Simulation summary

| Formula | Space group | Case | Theory | Remark | Solution energy referenced to the solute's elemental chemical potential [eV] |
|---|---|---|---|---|---|
| YbAuIn | P-62m, hexagonal | dilute-limit Ta incorporation | r²SCAN | it replaces Yb; with a chemical potential of -1.69 eV for the replaced atom | 1.49 |
| Ca2Pd5Cu2In | P4/mbm | dilute W solute | r²SCAN | it replaces In; with a chemical potential of -0.93 eV for the replaced atom | 2.80 |
| ZrPdCuSi2 | I-4m2, tetragonal | dilute-limit As incorporation | r²SCAN | it replaces Si; with a chemical potential of -0.35 eV for the replaced atom | 0.28 |
| Ba4Rh3NbO12 | R-3m, rhombohedral | dilute-limit Ca incorporation | r²SCAN | it replaces Nb; with a chemical potential of -9.63 eV for the replaced atom | -4.99 |
| dicalcium ruthenate | P2_1/c, monoclinic | dilute-limit Sr incorporation | r²SCAN | it replaces Ca; with a chemical potential of -4.67 eV for the replaced atom | -4.41 |
| C40 tantalum disilicide | P6_222, hexagonal | dilute-limit Sr incorporation | r²SCAN | it replaces Ta; with a chemical potential of -1.38 eV for the replaced atom | 3.92 |
| distrontium rhodate | I4_1/acd, tetragonal | dilute-limit Co incorporation | r²SCAN | it replaces Rh; with a chemical potential of -1.2 eV for the replaced atom | -1.60 |
| Ti6Ni16Si7 | Fm-3m | dilute P solute | r²SCAN | it replaces Si; with a chemical potential of -1.51 eV for the replaced atom | -1.92 |
| L10 iron platinum | - | dilute-limit Sc incorporation | r²SCAN | it replaces Fe; with a chemical potential of -0.43 eV for the replaced atom | -2.34 |
| Re3As7 | Im-3m, cubic | dilute-limit Mo incorporation | r²SCAN | it replaces Re; with a chemical potential of -0.35 eV for the replaced atom | -1.53 |
| MgAg2In | Fm-3m, cubic | dilute-limit Al incorporation | r²SCAN | it replaces In; with a chemical potential of -0.15 eV for the replaced atom | -0.17 |
| ZrPtSi | Pnma, orthorhombic | dilute-limit Ga incorporation | r²SCAN | it replaces Si; with a chemical potential of -1.29 eV for the replaced atom | -0.64 |